{"formula": "MgHf2O5", "sg": "Cmcm", "case": "(001) surface, 15.5 Å film", "xc": "DFT (PBEsol)", "mean distance to the nearest neighbour [Å]": 1.972, "distance between the film's outermost nuclei [Å]": 14.48, "shortest distance between two atoms [Å]": 1.832}
{"formula": "W-Mo compound WMo2", "sg": "Fmmm", "case": "(001) face, d_slab = 6.6 Å", "xc": "PET-OMat-S (machine-learned potential)", "surface energy [J/m²]": 2.83}
{"formula": "(001)-oriented rutile CrO2 surface", "sg": "P4_2/mnm", "case": "d_slab = 5.8 Å", "xc": "DFT-LDA", "electron affinity [eV]": 5.88}
{"formula": "cadmium mercury beryllium sulfide CdHgBe2S4", "sg": "P3m1", "case": "(11-20) face, d_slab = 3.7 Å", "xc": "PBE0@PBE", "calculated band gap [eV]": 4.13}
{"formula": "ordered W0.5Mo0.5Si2", "sg": "P4/mmm", "xc": "DFT-LDA", "formation energy [eV per atom]": -0.50}
{"formula": "indium gallium aluminum antimonide InGa2Al3Sb6", "sg": "P31m", "case": "(10-10) face, d_slab = 20.0 Å", "xc": "DFT (PBE)", "surface energy [J/m²]": 0.42}
{"formula": "zirconium nitride Zr3N2", "sg": "R-3c", "case": "(0001) face, d_slab = 5.2 Å", "xc": "PET-MAD-S 1.6 (machine-learned potential)", "surface energy [J/m²]": 2.58}
{"formula": "(010)-oriented ordered Ge0.5Si0.5O2 surface", "sg": "P2_12_12", "case": "d_slab = 9.4 Å", "xc": "r2SCAN meta-GGA", "ionization energy [eV]": 7.82}